Simulation summary

tetragonal Mo2 Nb1 W1 (P4/mmm, #123) by DFT (PBEsol) => elastic Debye temperature 413.3 K
rhombohedral Lu2 N1 (R-3m, #166) by DFT (PBEsol) => elastic Debye temperature 277.4 K
monoclinic Br4 Cl2 In1 Rb1 Sn1 (C2, #5) by HISS => computed band gap 3.62 eV
tetragonal C4 Ta1 Ti4 (I4/m, #87) by GFN1-xTB (tight binding) (remark: without LO-TO splitting) => highest zone-center phonon frequency 656 cm-1
trigonal Ce2 O2 S1 (P-3m1, #164) by SOGGA => density of states within about 0.2 eV of the Fermi level 2.038 states/eV per atom, spin polarisation near the Fermi level 77.90 %, largest spin moment on one atom 0.826 μB
tetragonal Au2 O2 Sr1 (I4$_1$/amd, #141) by BEEF-vdW => volume 18.7 Å³/atom
trigonal Al1 B5 N6 (P3m1, #156), +2.25% equibiaxial strain in (0001) by GFN1-xTB (tight binding) => volume 7.0 Å³/atom
monoclinic Al1 As2 Ga3 Sb2 (C2, #5) by MACE-MPA-0 (machine-learned potential) => volume 26.5 Å³/atom